BaCo₂Al₉ (No. 191) was studied in r2SCAN meta-GGA, where its volume-normalised absorption cross-section of a small spherical particle in water over 400–700 nm equals 10 μm²/μm³ and its volume-normalised absorption cross-section of a small spherical particle in water over 700–1350 nm equals 2.4 μm²/μm³.

Within r2SCAN meta-GGA, Sr3Cu9Ga2 (Immm) is found to have a volume-normalised absorption cross-section of a small spherical particle in water over 400–700 nm of 29 μm²/μm³ and a volume-normalised absorption cross-section of a small spherical particle in water over 700–1350 nm of 4.9 μm²/μm³.

Within r2SCAN meta-GGA, Ni4CdP3 (Imm2) is found to have a volume-normalised absorption cross-section of a small spherical particle in water over 400–700 nm of 16 μm²/μm³ and a volume-normalised absorption cross-section of a small spherical particle in water over 700–1350 nm of 4.7 μm²/μm³.

Within r2SCAN meta-GGA, Sr₂Rh₄GaSn₃ (No. 115) is found to have a volume-normalised absorption cross-section of a small spherical particle in water over 400–700 nm of 26 μm²/μm³ and a volume-normalised absorption cross-section of a small spherical particle in water over 700–1350 nm of 5.6 μm²/μm³.

Within r2SCAN meta-GGA, Sr₂ScPd₄Sb₃ (No. 115) is found to have a volume-normalised absorption cross-section of a small spherical particle in water over 400–700 nm of 21 μm²/μm³ and a volume-normalised absorption cross-section of a small spherical particle in water over 700–1350 nm of 8.6 μm²/μm³.

La₂Cu₁₅Ag₂ (No. 166) was studied in r2SCAN meta-GGA, where its volume-normalised absorption cross-section of a small spherical particle in water over 400–700 nm equals 21 μm²/μm³ and its volume-normalised absorption cross-section of a small spherical particle in water over 700–1350 nm equals 3.0 μm²/μm³.

Within r2SCAN meta-GGA, Mg₃Zn₂Ga₉ (No. 71) is found to have a volume-normalised absorption cross-section of a small spherical particle in water over 400–700 nm of 5.9 μm²/μm³ and a volume-normalised absorption cross-section of a small spherical particle in water over 700–1350 nm of 2.6 μm²/μm³.

Within r2SCAN meta-GGA, Ba₂Ag₅Ga₃ (No. 115) is found to have a volume-normalised absorption cross-section of a small spherical particle in water over 400–700 nm of 26 μm²/μm³ and a volume-normalised absorption cross-section of a small spherical particle in water over 700–1350 nm of 4.6 μm²/μm³.

La₃MgPd₂ (No. 123) was studied in r2SCAN meta-GGA, where its volume-normalised absorption cross-section of a small spherical particle in water over 400–700 nm equals 22 μm²/μm³ and its volume-normalised absorption cross-section of a small spherical particle in water over 700–1350 nm equals 7.8 μm²/μm³.

Within r²SCAN+rVV10, Fr3Ag2Br7 (I4/mmm) is found to have a volume-normalised absorption cross-section of a small spherical particle in water over 400–700 nm of 6.7 μm²/μm³ and a volume-normalised absorption cross-section of a small spherical particle in water over 700–1350 nm of 29 μm²/μm³.

Y2RhAgAl4 (Amm2) was studied in r2SCAN meta-GGA, where its volume-normalised absorption cross-section of a small spherical particle in water over 400–700 nm equals 17 μm²/μm³ and its volume-normalised absorption cross-section of a small spherical particle in water over 700–1350 nm equals 5.1 μm²/μm³.

Sr₂CaPt (No. 63) was studied in r²SCAN+rVV10, where its volume-normalised absorption cross-section of a small spherical particle in water over 400–700 nm equals 45 μm²/μm³ and its volume-normalised absorption cross-section of a small spherical particle in water over 700–1350 nm equals 7.8 μm²/μm³.

Within r2SCAN meta-GGA, LaRu₂B₂ (No. 70) is found to have a volume-normalised absorption cross-section of a small spherical particle in water over 400–700 nm of 12 μm²/μm³ and a volume-normalised absorption cross-section of a small spherical particle in water over 700–1350 nm of 5.0 μm²/μm³.

Within r2SCAN meta-GGA, La₂Rh₂O₇ (No. 227) is found to have a volume-normalised absorption cross-section of a small spherical particle in water over 400–700 nm of 7.2 μm²/μm³ and a volume-normalised absorption cross-section of a small spherical particle in water over 700–1350 nm of 7.0 μm²/μm³.

HfZrSi (No. 46) was studied in r2SCAN meta-GGA, where its volume-normalised absorption cross-section of a small spherical particle in water over 400–700 nm equals 14 μm²/μm³ and its volume-normalised absorption cross-section of a small spherical particle in water over 700–1350 nm equals 5.0 μm²/μm³.

NbVAl₂ (No. 139) was studied in r2SCAN meta-GGA, where its volume-normalised absorption cross-section of a small spherical particle in water over 400–700 nm equals 16 μm²/μm³ and its volume-normalised absorption cross-section of a small spherical particle in water over 700–1350 nm equals 4.5 μm²/μm³.

HfNbN (No. 156) was studied in r2SCAN meta-GGA, where its volume-normalised absorption cross-section of a small spherical particle in water over 400–700 nm equals 13 μm²/μm³ and its volume-normalised absorption cross-section of a small spherical particle in water over 700–1350 nm equals 4.5 μm²/μm³.

Ag₄InGa₄ (No. 137) was studied in r2SCAN meta-GGA, where its volume-normalised absorption cross-section of a small spherical particle in water over 400–700 nm equals 9.9 μm²/μm³ and its volume-normalised absorption cross-section of a small spherical particle in water over 700–1350 nm equals 2.8 μm²/μm³.

Fe2NiGa (I4/mmm) was studied in r2SCAN meta-GGA, where its volume-normalised absorption cross-section of a small spherical particle in water over 400–700 nm equals 20 μm²/μm³ and its volume-normalised absorption cross-section of a small spherical particle in water over 700–1350 nm equals 5.1 μm²/μm³.

MgHf₂Mo (No. 123) was studied in r2SCAN meta-GGA, where its volume-normalised absorption cross-section of a small spherical particle in water over 400–700 nm equals 13 μm²/μm³ and its volume-normalised absorption cross-section of a small spherical particle in water over 700–1350 nm equals 5.2 μm²/μm³.

Ag₂AuSnS₄ (No. 121) was studied in r2SCAN meta-GGA, where its volume-normalised absorption cross-section of a small spherical particle in water over 400–700 nm equals 9.7 μm²/μm³ and its volume-normalised absorption cross-section of a small spherical particle in water over 700–1350 nm equals 12 μm²/μm³.

Within r2SCAN meta-GGA, PdS (P42/mmc) is found to have a volume-normalised absorption cross-section of a small spherical particle in water over 400–700 nm of 11 μm²/μm³ and a volume-normalised absorption cross-section of a small spherical particle in water over 700–1350 nm of 1.1 μm²/μm³.

Within r²SCAN+rVV10, Cs3Ag2CaCl9 (P-3m1) is found to have a volume-normalised absorption cross-section of a small spherical particle in water over 400–700 nm of 7.3 μm²/μm³ and a volume-normalised absorption cross-section of a small spherical particle in water over 700–1350 nm of 22 μm²/μm³.

Within r2SCAN meta-GGA, Nb₅GaSn₂ (No. 140) is found to have a volume-normalised absorption cross-section of a small spherical particle in water over 400–700 nm of 13 μm²/μm³ and a volume-normalised absorption cross-section of a small spherical particle in water over 700–1350 nm of 4.7 μm²/μm³.

Ca2Ag2Sn (C2/c) was studied in r2SCAN meta-GGA, where its volume-normalised absorption cross-section of a small spherical particle in water over 400–700 nm equals 24 μm²/μm³ and its volume-normalised absorption cross-section of a small spherical particle in water over 700–1350 nm equals 4.4 μm²/μm³.

La12Ru6Sn (Im-3) was studied in r2SCAN meta-GGA, where its volume-normalised absorption cross-section of a small spherical particle in water over 400–700 nm equals 14 μm²/μm³ and its volume-normalised absorption cross-section of a small spherical particle in water over 700–1350 nm equals 4.1 μm²/μm³.

Sc₃Cu₄Sn₄ (No. 71) was studied in r2SCAN meta-GGA, where its volume-normalised absorption cross-section of a small spherical particle in water over 400–700 nm equals 13 μm²/μm³ and its volume-normalised absorption cross-section of a small spherical particle in water over 700–1350 nm equals 4.5 μm²/μm³.

Within r2SCAN meta-GGA, Mg₃Ni₂Al (No. 227) is found to have a volume-normalised absorption cross-section of a small spherical particle in water over 400–700 nm of 15 μm²/μm³ and a volume-normalised absorption cross-section of a small spherical particle in water over 700–1350 nm of 4.8 μm²/μm³.

Within r²SCAN+rVV10, Sr₂CaAuN (No. 123) is found to have a volume-normalised absorption cross-section of a small spherical particle in water over 400–700 nm of 21 μm²/μm³ and a volume-normalised absorption cross-section of a small spherical particle in water over 700–1350 nm of 25 μm²/μm³.

Within r2SCAN meta-GGA, La₂Al (No. 62) is found to have a volume-normalised absorption cross-section of a small spherical particle in water over 400–700 nm of 14 μm²/μm³ and a volume-normalised absorption cross-section of a small spherical particle in water over 700–1350 nm of 4.0 μm²/μm³.

Within r2SCAN meta-GGA, DyTiGe (No. 129) is found to have a volume-normalised absorption cross-section of a small spherical particle in water over 400–700 nm of 14 μm²/μm³ and a volume-normalised absorption cross-section of a small spherical particle in water over 700–1350 nm of 5.4 μm²/μm³.

VWMo2 (P4/mmm) was studied in r2SCAN meta-GGA, where its volume-normalised absorption cross-section of a small spherical particle in water over 400–700 nm equals 10 μm²/μm³ and its volume-normalised absorption cross-section of a small spherical particle in water over 700–1350 nm equals 4.0 μm²/μm³.